formula  symmetry  functional  formation energy [eV/atom]
BiSbS2Te  P2/m  HSE06+D3(BJ)  -0.27